{"compound": "AlH(CH3) adsorbed on Al-terminated Al3Ti(110) precovered with 17.1 Al per nm²", "system": "1.4 nm² cell", "method": "r2SCAN+rVV10//rev-vdW-DF2", "remark": "the same calculation in rev-vdW-DF2 missed its lab check on clean surfaces", "formation energy (against Al(s) and CH4(g)) [eV]": 0.28, "change in adsorption energy from the clean surface (positive if weaker) [eV]": 0.50}
{"compound": "CCCC on Al/Ru-terminated RuAl(110)", "method": "rev-vdW-DF2", "remark": "this method missed its lab check", "formation energy (against CH4(g) and H2(g)) [eV]": 6.09}
{"compound": "Rh(cyclo[CCHCHCHCH])(CO)2 on Rh(100)", "method": "rev-vdW-DF2", "remark": "this method missed its lab check; an adsorbate's ring lies on the surface, and has nearly left its metal", "formation energy (against Rh(s), CH4(g), H2O(g) and H2(g)) [eV]": 5.98}
{"compound": "interstitial O in amorphous InGaZnO4 of low density (5.53 g/cm³)", "system": "mean over sites, Fermi level at the conduction band minimum, against ½O2", "method": "DD-PBE0", "remark": "a learned potential made the glass; not checked against measurements, and a related check on crystals missed", "formation energy (charge -2) [eV]": -2.34}
{"compound": "nitrogen on the oxygen site near the interface of a-SiO2 on a-InGaZnO4", "system": "1.3 Å into the amorphous InGaZnO4 from interface 1, at a site bonded to 1 Ga + 2 In, Fermi level at the VBM of amorphous InGaZnO4, against N2 molecules and O2 molecules", "method": "r²SCAN", "remark": "one site in one model; includes a wider rearrangement of the stack; a lower state of another sort isn't counted; not converged with the cell's size; an unsure charge correction; not checked against measurements", "formation energy (charge +5) [eV]": -0.20}
{"compound": "atomic H adsorbed on Ni-terminated δ-Ni2Si(100) (axes b < a < c) precovered with 22.9 Ni per nm²", "system": "1.05 nm² cell", "method": "optB88-vdW//rev-vdW-DF2", "remark": "the same calculation in rev-vdW-DF2 missed its lab check on clean surfaces", "formation energy (against H2(g)) [eV]": -0.42, "change in adsorption energy from the clean surface (positive if weaker) [eV]": -0.20}
{"compound": "nitrogen on the oxygen site near the interface of a-HfO2 on a-InGaZn4O7", "system": "0.7 Å into the amorphous HfO2 from interface 2, at a site bonded to 3 Hf, Fermi level at the VBM of amorphous InGaZn4O7, against N2 molecules and O2 molecules", "method": "HISS", "remark": "one site in one model; the defect moves or rebonds away from this site; not converged with the cell's size; its depth differs with its charge; not checked against measurements", "formation energy (charge +4) [eV]": -5.86}
{"compound": "atomic O adsorbed on Si-terminated tetragonal WSi2(112) precovered with 14.5 Si per nm²", "system": "1.24 nm² cell", "method": "r2SCAN+rVV10//rev-vdW-DF2", "remark": "the same calculation in rev-vdW-DF2 missed its lab check on clean surfaces; the surface itself rearranges; the layer rearranges into a lower form than its reference; an adsorbed state may be short-lived; the search may have missed a lower arrangement of the layer", "formation energy (against H2O(g) and H2(g)) [eV]": -1.69, "change in adsorption energy from the clean surface (positive if weaker) [eV]": -0.62}
{"compound": "O vacancy near the SiO2/Al0.25Ga0.75N interface, polar faces of Al0.25Ga0.75N", "system": "2.6 Å into the amorphous SiO2 from interface 1, the metal face, (0001), of Al0.25Ga0.75N against SiO2, at a site bonded to 2 Si, Fermi level at the VBM of Al0.25Ga0.75N, against O2 molecules", "method": "HSE06", "remark": "one site in one model; not checked against measurements", "formation energy (charge +2) [eV]": 2.19, "formation energy (charge +1) [eV]": 4.04, "formation energy (charge 0) [eV]": 4.91}
{"compound": "O adatom on Mo(321) precovered with 13.2 O atoms per nm²", "system": "1.67 nm² cell", "method": "RPBE//rev-vdW-DF2", "remark": "the same calculation in rev-vdW-DF2 missed its lab check on clean surfaces; the layer rearranges into a lower form than its reference", "formation energy (against H2O(g) and H2(g)) [eV]": -1.42}
{"compound": "O at an interstitial site in amorphous Ga-Zn oxide (Ga:Zn = 2:1 at. ratio)", "system": "at a site where it rests at charge 0 as a peroxide ion, with O bonded to Ga at 1.95 Å, Zn at 2.03 Å, Ga at 2.03 Å, and O bonded to Ga at 1.99 Å, Zn at 2.22 Å, Fermi level at the conduction band minimum, against ½O2", "method": "HSE06 (relaxed in HSE06)", "remark": "a learned potential made the glass; not checked against measurements, and a related check on crystals missed; one site in one model", "formation energy (charge 0) [eV]": 1.47}
{"compound": "Cl on O's site in amorphous In-Ga-Zn oxide (In:Ga:Zn = 1:4:1)", "system": "mean over sites, Fermi level at the conduction band minimum, against ½Cl2 and ½O2", "method": "HSE06 (relaxed in HSE06)", "remark": "a learned potential made the glass; not checked against measurements; some of its traps are shallow in r2SCAN, and may ionise in a larger cell", "formation energy (charge -1) [eV]": 3.25}
{"compound": "C2 adsorbed on Al-terminated NiAl(100)", "method": "RPBE//rev-vdW-DF2", "remark": "the same calculation in rev-vdW-DF2 missed its lab check", "formation energy (against CH4(g) and H2(g)) [eV]": 3.76}
{"compound": "HCO on Ru(10-15) + 2.4 Me-amd/nm² precoverage", "system": "1.69 nm² cell, Me-amd: N,N'-dimethylacetamidinate", "method": "rev-vdW-DF2", "remark": "this method missed its lab check on clean surfaces; an adsorbed state may be short-lived", "formation energy (against CH4(g), H2O(g) and H2(g)) [eV]": 0.83}
{"compound": "O atom in an interstitial position near the boundary between monoclinic ZrO2(001) and amorphous SiO2", "system": "2.4 Å into the monoclinic ZrO2 from interface 1, bonded to 1 O at charge +2, bonded to 1 Si + 1 Zr at charge -2, Fermi level at the VBM of monoclinic ZrO2, against O2 molecules", "method": "HSE06", "remark": "one site in one model; includes a wider rearrangement of the stack; the defect moves or rebonds away from this site; not converged with the cell's size; its depth differs with its charge; not checked against measurements", "formation energy (charge +2) [eV]": -3.49}
{"compound": "HCO adsorbed on Ir(211) precovered with 9.1 CO per nm²", "system": "1.09 nm² cell", "method": "r2SCAN+rVV10//rev-vdW-DF2", "remark": "the same calculation in rev-vdW-DF2 missed its lab check on clean surfaces", "formation energy (against CH4(g), H2O(g) and H2(g)) [eV]": 1.58, "change in adsorption energy from the clean surface (positive if weaker) [eV]": 0.87}
{"compound": "near-interface interstitial O atom in the Al2O3-on-Al0.25Ga0.75N(0001) stack", "system": "0.9 Å into the amorphous Al2O3 from interface 1, the Ga face, (0001), of Al0.25Ga0.75N against Al2O3, bonded to 3 Al at charge +1, bonded to 3 Al at charge -2, Fermi level at the VBM of Al0.25Ga0.75N, against O2 molecules", "method": "r²SCAN", "remark": "one site in one model; the defect moves or rebonds away from this site; not checked against measurements", "formation energy (charge 0) [eV]": 0.65}
{"compound": "carbon interstitial (C_i) in the vicinity of the SiO2–4H-SiC(11-20) interface", "system": "0.7 Å into the amorphous SiO2 from interface 2, bonded to 1 C + 1 O at charge +2, bonded to 1 O + 2 Si at charge -2, Fermi level at the VBM of 4H-SiC, against graphite", "method": "HISS", "remark": "one site in one model; includes a wider rearrangement of the stack; not checked against measurements", "formation energy (charge +1) [eV]": 1.00, "formation energy (charge 0) [eV]": 1.52, "formation energy (charge -1) [eV]": 4.94}
{"compound": "zinc on the aluminum site near the interface of a-Al2O3 on a-In3GaZn2O8", "system": "1.3 Å into the amorphous Al2O3 from interface 1, at a site bonded to 4 O, Fermi level at the VBM of amorphous In3GaZn2O8, against hcp Zn and fcc Al", "method": "HISS", "remark": "one site in one model; includes a wider rearrangement of the stack; a hybrid's energy for a metal is a doubtful reference; not checked against measurements", "formation energy (charge +1) [eV]": 4.39}
{"compound": "a Si vacancy near the interface of Si4O5N2 on Si(001)", "system": "1.0 Å into the Si from interface 1, at a site bonded to 1 O + 3 Si, Fermi level at the VBM of Si, against Si", "method": "HSE06", "remark": "one site in one model; its rebonding leaves an atom further out short of a bond; not checked against measurements", "formation energy (charge +2) [eV]": 2.88}
{"compound": "CHCHC adsorbed on Al/Cu-terminated θ-CuAl2(101)", "method": "optB88-vdW//rev-vdW-DF2", "remark": "the same calculation in rev-vdW-DF2 missed its lab check", "formation energy (against CH4(g) and H2(g)) [eV]": 3.99}
{"compound": "interstitial H near the interface of Al2O3 on cation-terminated In0.5Ga0.5As(001)", "system": "0.6 Å into the amorphous Al2O3 from interface 1, the upper cation-terminated (001) face of In0.5Ga0.5As against Al2O3, bonded to 1 O at charge +1, bonded to 1 O at charge -1, Fermi level at the VBM of In0.5Ga0.5As, against H2 molecules", "method": "r²SCAN", "remark": "one site in one model; the H stays a proton, with its electrons on the stack's own atoms; not converged with the cell's size; not checked against measurements", "formation energy (charge 0) [eV]": 1.06}
{"compound": "N adatom on Si-precovered (7.9 per nm²), Si-terminated TaSi2(10-12)", "system": "1.53 nm² cell", "method": "RPBE//rev-vdW-DF2", "remark": "the same calculation in rev-vdW-DF2 missed its lab check on clean surfaces; the surface itself rearranges", "formation energy (against NH3(g) and H2(g)) [eV]": 0.28, "change in adsorption energy from the clean surface (positive if weaker) [eV]": 0.35}
{"compound": "Zr(CH2) at Al-terminated ZrAl3(110) (D0₂₃ phase)", "method": "r2SCAN+rVV10//rev-vdW-DF2", "remark": "the same calculation in rev-vdW-DF2 missed its lab check", "formation energy (against Zr(s), CH4(g) and H2(g)) [eV]": 0.80}
{"compound": "RhCp adsorbed on Si-terminated MnP-type RhSi(011) (axes b < a < c) precovered with 15.2 Si per nm²", "system": "1.58 nm² cell", "method": "RPBE//rev-vdW-DF2", "remark": "the same calculation in rev-vdW-DF2 missed its lab check on clean surfaces", "formation energy (against Rh(s), CH4(g) and H2(g)) [eV]": 5.24, "change in adsorption energy from the clean surface (positive if weaker) [eV]": -0.14}
{"compound": "interstitial hydrogen near the interface between amorphous La2O3 and the underlying amorphous SiO2", "system": "5.5 Å into the amorphous La2O3 from interface 1, bonded to 1 La + 1 O at charge +2, bonded to 4 La at charge -1, Fermi level at the VBM of amorphous La2O3, against H2 molecules", "method": "HSE06", "remark": "one site in one model; the H stays a proton, with its electrons on the stack's own atoms; not checked against measurements", "formation energy (charge 0) [eV]": 1.11}
{"compound": "O interstitial near the SiO2–Si(111) interface", "system": "9.0 Å into the Si from interface 2, bonded to 2 Si at charge 0, Fermi level at the VBM of Si, against O2 molecules", "method": "HSE06", "remark": "one site in one model; not checked against measurements", "formation energy (charge 0) [eV]": -2.60}
{"compound": "SiClCH3* on NiSi(010) (Ni/Si termination, cell with b < a < c)", "method": "RPBE//rev-vdW-DF2", "remark": "the same calculation in rev-vdW-DF2 missed its lab check", "formation energy (against CH4(g), SiH4(g), HCl(g) and H2(g)) [eV]": -0.95}
{"compound": "near-interface oxygen vacancy in a-La2O3/a-HfO2", "system": "1.5 Å into the amorphous La2O3 from interface 2, at a site bonded to 1 Hf + 2 La, Fermi level at the VBM of amorphous La2O3, against O2 molecules", "method": "HISS", "remark": "one site in one model; a lower structure may be missing; not checked against measurements", "formation energy (charge +2) [eV]": -1.82}
{"compound": "H interstitial near the GeO2–Ge(110) interface", "system": "7.7 Å into the Ge from interface 1, bonded to 2 Ge at charge +1, bonded to 1 Ge at charge -1, Fermi level at the VBM of Ge, against H2 molecules", "method": "r²SCAN", "remark": "one site in one model; its depth differs with its charge; not checked against measurements", "formation energy (charge -1) [eV]": 1.75}
{"compound": "hydrogen interstitial defect in amorphous In-Hf-Zn oxide of metal composition In:Hf:Zn = 3:1:2", "system": "mean over sites, Fermi level at the conduction band minimum, against ½H2", "method": "HSE06 (relaxed in HSE06)", "remark": "a learned potential made the glass; not checked against measurements; some of its traps are shallow in r2SCAN, and may ionise in a larger cell", "formation energy (charge -1) [eV]": 0.33}
{"compound": "interstitial H near the interfaces of the Si(001)/SiO2/ZrO2 stack", "system": "0.7 Å into the amorphous SiO2 from interface 2, the first interface of SiO2 with ZrO2, bonded to 1 O at charge +1, bonded to 1 Si at charge -1, Fermi level at the VBM of Si, against H2 molecules", "method": "HISS", "remark": "one site in one model; includes a wider rearrangement of the stack; its depth differs with its charge; not checked against measurements", "formation energy (charge -1) [eV]": 0.53}